Simulation summary

compound, symmetry, case, functional, computed band gap Eg [eV]
Nb2V3Mo, R-3m, -3% biaxial strain in the (0001) plane, HSE06 hybrid DFT, 0.00
ordered SrSe0.25Te0.75, Cmmm, -1.2% axial strain in the [100] direction, r2SCAN meta-GGA, 2.16
C15 CaPt2, Fd-3m, -, BLYP, 0.00
Ni8CuRhAl10, I4/mmm, "+4.5% biaxial strain in (001), no Poisson relaxation", r2SCAN meta-GGA, 0.00
AuCu3-type NpGa3, -, -, optPBE-vdW, 0.00
La7YO12, Pm, -0.8% biaxial strain in the (001) plane, HSE06 hybrid DFT, 3.70
WMoP2Sb2, Cm, -, SCAN, 0.00
Cu4Sc4Se7S, Imm2, at the lattice parameters of Cu4In4Se7S, r2SCAN meta-GGA, 1.34
Pb5SnS5Te, P3m1, -, HSE06 hybrid DFT, 0.38
RuCoCuAl, P4mm, -, HSE06 hybrid DFT, 0.00
ordered Si0.125Ge0.875, P-4m2, -3% axial strain in the [001] direction, HSE06 hybrid DFT, 0.45
Ag3AsSe3, R3c, "+1.5% biaxial strain in (0001), no Poisson relaxation", mBJ, 1.31